formula; space group; case; method; remark; result
monoclinic Ti₄IrNi₃Si₄; Pm, no. 6; -; r2SCAN; -; density of states within about 0.4 eV of the Fermi level 0.567 states/eV per atom
orthorhombic HfTiV₂O₈; Imm2, no. 44; (001)-plane biaxial strain: +0.8%; PBE+rVV10L; -; "density of states within about 0.4 eV of the Fermi level 0.339 states/eV per atom; spin polarisation near the Fermi level 89.30 %; largest spin moment on one atom 0.998 μB"
monoclinic NbW₃Se₅Te₃; Cm, no. 8; (100)-plane biaxial strain: +3%; r²SCAN+rVV10; doubtful; density of states within about 0.4 eV of the Fermi level 0.267 states/eV per atom
rhombohedral CaTi₄S₈; R-3m, no. 166; -; PBE; -; density of states within about 0.4 eV of the Fermi level 0.464 states/eV per atom
orthorhombic Ba₃Mg₂Ta₃Sb₁₀; Amm2, no. 38; at the lattice parameters of Ba₃Mg₂Zr₃Sb₁₀; PBE; -; density of states within about 0.4 eV of the Fermi level 0.697 states/eV per atom
orthorhombic PVO₄; Cmcm, no. 63; FM spin arrangement; PBEsol; doubtful; "density of states within about 0.4 eV of the Fermi level 0.451 states/eV per atom; spin polarisation near the Fermi level 99.96 %"
Zr2Fe3Ge; P63/mmc; no spin; PBEsol; doubtful; density of states within about 0.4 eV of the Fermi level 1.491 states/eV per atom
covellite CuS; P63/mmc; -; revPBE; -; density of states within about 0.4 eV of the Fermi level 0.328 states/eV per atom
HfVO4; Pc; -3% biaxial strain in the (001) plane; PBEsol; -; "density of states within about 0.4 eV of the Fermi level 0.348 states/eV per atom; spin polarisation near the Fermi level 93.58 %; largest spin moment on one atom 0.968 μB; energy relative to the unstrained cell 22.93 meV/atom; mean in-plane stress, positive in tension -11.76 GPa"
orthorhombic Zr₂CN; Imma, no. 74; -; WC; -; density of states within about 0.4 eV of the Fermi level 0.254 states/eV per atom
HfSn3Se8; P-4m2; at 2 GPa; PBE; doubtful: the average over energy may be far from the value at the Fermi level itself, and can even change the other way; density of states within about 0.4 eV of the Fermi level 0.242 states/eV per atom
ThMn12-type Be₁₂Ti; -; -; PBE; -; density of states within about 0.4 eV of the Fermi level 0.218 states/eV per atom
Ti3NbO8; P2/m; +3% biaxial strain in the (100) plane, other dimensions held; r²SCAN+SOC; doubtful; density of states within about 0.4 eV of the Fermi level 0.393 states/eV per atom
trigonal VSn₄S₉Se; P3m1, no. 156; (0001) in-plane biaxial strain of +2.4%, no out-of-plane cell relaxation; PBEsol; -; "density of states within about 0.4 eV of the Fermi level 0.221 states/eV per atom; spin polarisation near the Fermi level 75.15 %; largest spin moment on one atom 1.310 μB"
tetragonal bismuth dioxide; I4₁/amd, no. 141; -; LDA; -; density of states within about 0.4 eV of the Fermi level 0.309 states/eV per atom
Cr3SnN; R-3m; -; PBE; -; "density of states within about 0.4 eV of the Fermi level 0.946 states/eV per atom; largest spin moment on one atom 1.473 μB"